Computed values

Formula & System & Functional & Remark & Result \\
\hline
SiH3(NMe2) adsorbed on graphite(0001) & coverage 0.77 per nm², intact & r2SCAN+rVV10 & - & distortion energy of the surface on adsorption 0.00 eV; deformation energy of the adsorbate 0.00 eV; adsorbate-surface interaction energy relative to the deformed fragments -0.51 eV; adsorption energy contribution from nonlocal vdW correlation -0.35 eV \\
Ta(NMe2)5 adsorbed on a free monolayer of WS2 & molecular adsorption, coverage 0.72 nm⁻² & r2SCAN+rVV10 & - & distortion energy of the surface on adsorption 0.00 eV; deformation energy of the adsorbate 0.04 eV; adsorbate-surface interaction energy relative to the deformed fragments -0.82 eV; adsorption energy contribution from nonlocal vdW correlation -0.68 eV \\
CF₃ adsorbed on the clean m-HfO₂(1̄11) surface & molecular adsorption, coverage 0.76 nm⁻² & r2SCAN+rVV10 & - & distortion energy of the surface on adsorption 2.69 eV; deformation energy of the adsorbate 0.37 eV; adsorbate-surface interaction energy relative to the deformed fragments -4.36 eV; adsorption energy contribution from nonlocal vdW correlation -0.26 eV; adsorption-induced change in zero-point energy 0.08 eV; highest adsorbate harmonic frequency 1395 cm⁻¹ \\
trisilylamine adsorbed on Si(110), with one H on each top Si atom & molecular adsorption, coverage 0.80 nm⁻² & r2SCAN+rVV10 & - & distortion energy of the surface on adsorption 0.00 eV; deformation energy of the adsorbate 0.01 eV; adsorbate-surface interaction energy relative to the deformed fragments -0.37 eV; adsorption energy contribution from nonlocal vdW correlation -0.27 eV \\
MoF6 adsorbed on hydroxylated wurtzite ZnO(10-10), with 3.0 terminal OH, 3.0 bridging OH and 3.0 H2O per nm² & coverage 0.75 per nm², intact & r2SCAN+rVV10 & at best metastable, as a reacted form is lower in r2SCAN+rVV10; a bond of the surface opens & distortion energy of the surface on adsorption 3.88 eV; deformation energy of the adsorbate 3.84 eV; adsorbate-surface interaction energy relative to the deformed fragments -9.55 eV; adsorption energy contribution from nonlocal vdW correlation -0.39 eV \\
atomic N adsorbed on fluorinated anatase TiO2(001), with 4.7 terminal F per nm² & adsorbate density 0.78 nm^-2 & r2SCAN+rVV10 & the real surface's reconstruction is left out; a bond of the surface opens & distortion energy of the surface on adsorption 3.13 eV; adsorbate-surface interaction energy relative to the deformed fragments -4.96 eV; adsorption energy contribution from nonlocal vdW correlation -0.13 eV; adsorption-induced change in zero-point energy 0.11 eV; highest adsorbate harmonic frequency 1239 cm⁻¹ \\
MoF6 adsorbed on bare Pd(111) & coverage 0.95 per nm², intact & r2SCAN+rVV10 & - & distortion energy of the surface on adsorption 0.01 eV; deformation energy of the adsorbate 0.19 eV; adsorbate-surface interaction energy relative to the deformed fragments -1.18 eV; adsorption energy contribution from nonlocal vdW correlation -0.36 eV \\
GeH₄ adsorbed on the hydroxylated (010) surface of β-Ga₂O₃ bearing 5.8 terminal OH/nm² and 5.8 bridging OH/nm² & molecular adsorption, coverage 0.73 nm⁻² & r2SCAN+rVV10 & - & distortion energy of the surface on adsorption 0.01 eV; deformation energy of the adsorbate 0.00 eV; adsorbate-surface interaction energy relative to the deformed fragments -0.36 eV; adsorption energy contribution from nonlocal vdW correlation -0.20 eV; adsorption-induced change in zero-point energy 0.04 eV; highest adsorbate harmonic frequency 2195 cm⁻¹ \\
MoOCl4 adsorbed on bare monoclinic ZrO2(-111) & coverage 0.75 per nm², intact & r2SCAN+rVV10 & partly dissociated, with a bond stretched by over 18% & distortion energy of the surface on adsorption 2.09 eV; deformation energy of the adsorbate 2.65 eV; adsorbate-surface interaction energy relative to the deformed fragments -7.78 eV; adsorption energy contribution from nonlocal vdW correlation -0.57 eV; adsorption-induced change in zero-point energy 0.03 eV; highest adsorbate harmonic frequency 1017 cm⁻¹ \\
acetic acid adsorbed on bare α-Al2O3(1-102) & molecular adsorption, coverage 0.82 nm⁻² & r2SCAN+rVV10 & at best metastable, as a reacted form is lower in r2SCAN+rVV10 & distortion energy of the surface on adsorption 1.31 eV; deformation energy of the adsorbate 2.16 eV; adsorbate-surface interaction energy relative to the deformed fragments -5.51 eV; adsorption energy contribution from nonlocal vdW correlation -0.35 eV \\
atomic N adsorbed on GaN(0001), with three F for every four top Ga atoms & adsorbate density 0.95 nm^-2 & r2SCAN+rVV10 & the slab has an unscreened polarization field; a bond of the surface opens & distortion energy of the surface on adsorption 2.96 eV; adsorbate-surface interaction energy relative to the deformed fragments -5.03 eV; adsorption energy contribution from nonlocal vdW correlation -0.11 eV; adsorption-induced change in zero-point energy 0.12 eV; highest adsorbate harmonic frequency 1168 cm⁻¹ \\
MeOH adsorbed on bare zinc-blende ZnS(110) & molecular adsorption, coverage 0.82 nm⁻² & r2SCAN+rVV10 & - & distortion energy of the surface on adsorption 0.17 eV; deformation energy of the adsorbate 0.02 eV; adsorbate-surface interaction energy relative to the deformed fragments -1.22 eV; adsorption energy contribution from nonlocal vdW correlation -0.17 eV; adsorption-induced change in zero-point energy 0.06 eV; highest adsorbate harmonic frequency 3582 cm⁻¹ \\